r2SCAN-D4/SMD//B3LYP-D4 run on the aqueous cleavage of the In-N bond of InF2(H2O)-NHIn(OH)2(H2O) (a cluster model of InN) by H3PO4, 3 further explicit waters, etchant at 1 mol/L, a path on which the metal first binds the new group (remark: this method missed its lab check; includes the metal's uptake of water; the metal may hold too few waters; forms with a further bridge, which can be much lower, were left out) finished: Gibbs energy of the reactant complex relative to the separated reactants (25 °C) = -105.1 kJ/mol, Gibbs energy of the first transition state relative to the separated reactants (In-O forms, 25 °C) = -90.2 kJ/mol, Gibbs energy of the intermediate relative to the separated reactants (with the bond whole and a new group other than water on the metal, 25 °C) = -119.1 kJ/mol, Gibbs energy of the second transition state relative to the separated reactants (In-N breaks and H transfer, 25 °C) = -41.5 kJ/mol, Gibbs energy of the product complex relative to the separated reactants (25 °C) = -142.8 kJ/mol
r2SCAN-D4/SMD//B3LYP-D4 run on aqueous hydrolysis of the silicon–nitrogen bond by H2O in silicon nitride modeled as the SiF3-NHSiH3 cluster, 1 further explicit water, in pure water, associative path (remark: this method missed its lab check) finished: Gibbs energy of the reactant complex relative to the separated reactants (25 °C) = 14.3 kJ/mol, Gibbs energy of the first transition state relative to the separated reactants (Si-O forms, 25 °C) = 18.3 kJ/mol, Gibbs energy of the first intermediate relative to the separated reactants (adduct, 25 °C) = 8.0 kJ/mol, Gibbs energy of the second transition state relative to the separated reactants (2 H transfers, 25 °C) = 47.9 kJ/mol, Gibbs energy of the second intermediate relative to the separated reactants (adduct, 25 °C) = -24.4 kJ/mol, Gibbs energy of the product complex relative to the separated reactants (25 °C) = -49.2 kJ/mol
PBE0-D3(BJ)/SMD//B3LYP-D4 run on neutral Sn–O bond hydrolysis in Sn(OH)F2–OSn(OH)3 (SnO2 cluster model) in water, 3 further explicit waters, in pure water, hydrolysis (remark: this method missed its lab check; includes the metal's uptake of water; the metal may hold too few waters; forms with a further bridge, which can be much lower, were left out) finished: Gibbs energy of the reactant complex relative to the separated reactants (25 °C) = -125.3 kJ/mol, Gibbs energy of the transition state relative to the separated reactants (Sn-O breaks, 25 °C) = -77.0 kJ/mol, Gibbs energy of the product complex relative to the separated reactants (25 °C) = -102.0 kJ/mol
PBE0-D3(BJ)/SMD//B3LYP-D4 run on aqueous reaction of the HF2⁻ ion with B(OH)2-OSi(OH)3 (a model cluster for borosilicate glass) that breaks the B–O bond, 2 further explicit waters, etchant at 1 mol/L, associative path (remark: this method missed its lab check) finished: Gibbs energy of the reactant complex relative to the separated reactants (25 °C) = -2.1 kJ/mol, Gibbs energy of the first transition state relative to the separated reactants (B-F forms, 25 °C) = 44.3 kJ/mol, Gibbs energy of the intermediate relative to the separated reactants (adduct, 25 °C) = 2.8 kJ/mol, Gibbs energy of the second transition state relative to the separated reactants (B-O breaks and H transfer, 25 °C) = 38.0 kJ/mol, Gibbs energy of the product complex relative to the separated reactants (25 °C) = -15.5 kJ/mol